Within r²SCAN+rVV10, tetrakis(dimethylamido)hafnium adsorbed on a full inhibitor layer of thiophene (bound by thiophene → C4H4S*; 2.5 per nm²) on pristine Ru(0001) (1.57 nm² cell) is found to have a shortest distance from the molecule's Hf to an inhibitor's S of 3.14 angstrom, an elevation of the precursor's Hf above the highest non-hydrogen atom of the undisturbed layer of 2.6 angstrom and a net Bader charge of the adsorbed molecule of 0.00 e.